We ran r2SCAN meta-GGA on Sc2Mg2Ag3 (R-3m) and found that its Fermi-level DOS projected onto Sc 3d orbitals (per eV per Sc atom) is 0.99 and its Fermi-level DOS projected onto Ag 4d orbitals (per eV per Ag atom) is 0.047.
When MnNiIrAl (F-43m) is calculated with r2SCAN meta-GGA, the Fermi-level DOS projected onto Mn 3d orbitals (per eV per Mn atom) is 0.12, the Fermi-level DOS projected onto Ni 3d orbitals (per eV per Ni atom) is 0.24, the Fermi-level DOS projected onto Ir 5d orbitals (per eV per Ir atom) is 0.27 and the Fermi-level DOS projected onto Al 3p orbitals (per eV per Al atom) is 0.15.
When PuCuIn5 (P4/mmm) is calculated with r2SCAN meta-GGA, the Fermi-level DOS projected onto Pu 6d orbitals (per eV per Pu atom) is 0.43, the Fermi-level DOS projected onto Pu 5f orbitals (per eV per Pu atom) is 2.23, the Fermi-level DOS projected onto Cu 3d orbitals (per eV per Cu atom) is 0.15, the Fermi-level DOS projected onto In 5s orbitals (per eV per In atom) is 0.070 and the Fermi-level DOS projected onto In 5p orbitals (per eV per In atom) is 0.27.
When Sc5Ni2Si (I4/mcm) is calculated with r2SCAN meta-GGA, the Fermi-level DOS projected onto Sc 3d orbitals (per eV per Sc atom) is 1.04, the Fermi-level DOS projected onto Ni 3d orbitals (per eV per Ni atom) is 0.33 and the Fermi-level DOS projected onto Si 3p orbitals (per eV per Si atom) is 0.23.
When MgRh3 (Imm2) is calculated with r2SCAN meta-GGA, the Fermi-level DOS projected onto Rh 4d orbitals (per eV per Rh atom) is 0.71.
When Fe2Pd9Ag (P4/mmm) is calculated with r2SCAN meta-GGA, the Fermi-level DOS projected onto Fe 3d orbitals (per eV per Fe atom) is 0.47, the Fermi-level DOS projected onto Pd 4d orbitals (per eV per Pd atom) is 0.70 and the Fermi-level DOS projected onto Ag 4d orbitals (per eV per Ag atom) is 0.11.
When Pd3Cu2Al (Cmmm) is calculated with r2SCAN meta-GGA, the Fermi-level DOS projected onto Pd 4d orbitals (per eV per Pd atom) is 0.20, the Fermi-level DOS projected onto Cu 3d orbitals (per eV per Cu atom) is 0.11 and the Fermi-level DOS projected onto Al 3p orbitals (per eV per Al atom) is 0.39.
We ran r2SCAN meta-GGA on Cr5Rh6Sn (Immm) and found that its Fermi-level DOS projected onto Cr 3d orbitals (per eV per Cr atom) is 0.79, its Fermi-level DOS projected onto Rh 4d orbitals (per eV per Rh atom) is 0.63, its Fermi-level DOS projected onto Sn 5s orbitals (per eV per Sn atom) is 0.066 and its Fermi-level DOS projected onto Sn 5p orbitals (per eV per Sn atom) is 0.30.
We ran r2SCAN meta-GGA on Y2Ni2SiC (Immm) and found that its Fermi-level DOS projected onto Y 4d orbitals (per eV per Y atom) is 1.10, its Fermi-level DOS projected onto Ni 3d orbitals (per eV per Ni atom) is 0.64, its Fermi-level DOS projected onto Si 3p orbitals (per eV per Si atom) is 0.38 and its Fermi-level DOS projected onto C 2p orbitals (per eV per C atom) is 0.40.
When Ti6P2N (C2/m) is calculated with r2SCAN meta-GGA, the Fermi-level DOS projected onto Ti 3d orbitals (per eV per Ti atom) is 0.95, the Fermi-level DOS projected onto P 3p orbitals (per eV per P atom) is 0.045 and the Fermi-level DOS projected onto N 2p orbitals (per eV per N atom) is 0.052.
We ran r2SCAN meta-GGA on Sc6GaSb2 (P-62m) and found that its Fermi-level DOS projected onto Sc 3d orbitals (per eV per Sc atom) is 0.76, its Fermi-level DOS projected onto Ga 4s orbitals (per eV per Ga atom) is 0.031, its Fermi-level DOS projected onto Ga 4p orbitals (per eV per Ga atom) is 0.14, its Fermi-level DOS projected onto Sb 5s orbitals (per eV per Sb atom) is 0.002 and its Fermi-level DOS projected onto Sb 5p orbitals (per eV per Sb atom) is 0.058.
We ran r2SCAN meta-GGA on ZrPtAuZn (F-43m) and found that its Fermi-level DOS projected onto Zr 4d orbitals (per eV per Zr atom) is 1.02, its Fermi-level DOS projected onto Pt 5d orbitals (per eV per Pt atom) is 0.28, its Fermi-level DOS projected onto Au 5d orbitals (per eV per Au atom) is 0.13 and its Fermi-level DOS projected onto Zn 3d orbitals (per eV per Zn atom) is 0.006.
When Ru2PdAl3 (P4/mmm) is calculated with r2SCAN meta-GGA, the Fermi-level DOS projected onto Ru 4d orbitals (per eV per Ru atom) is 0.69, the Fermi-level DOS projected onto Pd 4d orbitals (per eV per Pd atom) is 0.17 and the Fermi-level DOS projected onto Al 3p orbitals (per eV per Al atom) is 0.13.
When Ca2RhCu (P21/m) is calculated with r2SCAN meta-GGA, the Fermi-level DOS projected onto Ca 3d orbitals (per eV per Ca atom) is 0.25, the Fermi-level DOS projected onto Rh 4d orbitals (per eV per Rh atom) is 0.39 and the Fermi-level DOS projected onto Cu 3d orbitals (per eV per Cu atom) is 0.086.
When MoZn2 (Fd-3m) is calculated with r2SCAN meta-GGA, the Fermi-level DOS projected onto Mo 4d orbitals (per eV per Mo atom) is 0.73 and the Fermi-level DOS projected onto Zn 3d orbitals (per eV per Zn atom) is 0.014.
When Pd12Pt3In (P4/mmm) is calculated with r2SCAN meta-GGA, the Fermi-level DOS projected onto Pd 4d orbitals (per eV per Pd atom) is 1.30, the Fermi-level DOS projected onto Pt 5d orbitals (per eV per Pt atom) is 1.69, the Fermi-level DOS projected onto In 5s orbitals (per eV per In atom) is 0.073 and the Fermi-level DOS projected onto In 5p orbitals (per eV per In atom) is 0.17.
When MgNi4Sn (F-43m) is calculated with r2SCAN meta-GGA, the Fermi-level DOS projected onto Ni 3d orbitals (per eV per Ni atom) is 1.08, the Fermi-level DOS projected onto Sn 5s orbitals (per eV per Sn atom) is 0.13 and the Fermi-level DOS projected onto Sn 5p orbitals (per eV per Sn atom) is 0.48.
When Sc2Fe5CoB2 (P4/mbm) is calculated with r2SCAN meta-GGA, the Fermi-level DOS projected onto Sc 3d orbitals (per eV per Sc atom) is 0.36, the Fermi-level DOS projected onto Fe 3d orbitals (per eV per Fe atom) is 0.94, the Fermi-level DOS projected onto Co 3d orbitals (per eV per Co atom) is 0.41 and the Fermi-level DOS projected onto B 2p orbitals (per eV per B atom) is 0.23.
When MgPd3In2 (P-3m1) is calculated with r2SCAN meta-GGA, the Fermi-level DOS projected onto Pd 4d orbitals (per eV per Pd atom) is 0.22, the Fermi-level DOS projected onto In 5s orbitals (per eV per In atom) is 0.082 and the Fermi-level DOS projected onto In 5p orbitals (per eV per In atom) is 0.42.
When Sc2Rh5Te (Pbam) is calculated with r2SCAN meta-GGA, the Fermi-level DOS projected onto Sc 3d orbitals (per eV per Sc atom) is 0.11, the Fermi-level DOS projected onto Rh 4d orbitals (per eV per Rh atom) is 0.60, the Fermi-level DOS projected onto Te 5s orbitals (per eV per Te atom) is 0.023 and the Fermi-level DOS projected onto Te 5p orbitals (per eV per Te atom) is 0.12.
When HfNbAu (P4/nmm) is calculated with r2SCAN meta-GGA, the Fermi-level DOS projected onto Hf 5d orbitals (per eV per Hf atom) is 0.77, the Fermi-level DOS projected onto Nb 4d orbitals (per eV per Nb atom) is 0.99 and the Fermi-level DOS projected onto Au 5d orbitals (per eV per Au atom) is 0.069.
We ran r2SCAN meta-GGA on CoCu2Al7 (P4/mnc) and found that its Fermi-level DOS projected onto Co 3d orbitals (per eV per Co atom) is 0.38, its Fermi-level DOS projected onto Cu 3d orbitals (per eV per Cu atom) is 0.071 and its Fermi-level DOS projected onto Al 3p orbitals (per eV per Al atom) is 0.20.
We ran r2SCAN meta-GGA on SrMnRuAs2 (I-4m2) and found that its Fermi-level DOS projected onto Sr 4d orbitals (per eV per Sr atom) is 0.27, its Fermi-level DOS projected onto Mn 3d orbitals (per eV per Mn atom) is 0.37, its Fermi-level DOS projected onto Ru 4d orbitals (per eV per Ru atom) is 0.83, its Fermi-level DOS projected onto As 4s orbitals (per eV per As atom) is 0.026 and its Fermi-level DOS projected onto As 4p orbitals (per eV per As atom) is 0.28.
We ran r2SCAN meta-GGA on PrNiC2 (Amm2) and found that its Fermi-level DOS projected onto Pr 5d orbitals (per eV per Pr atom) is 0.76, its Fermi-level DOS projected onto Ni 3d orbitals (per eV per Ni atom) is 0.39 and its Fermi-level DOS projected onto C 2p orbitals (per eV per C atom) is 0.18.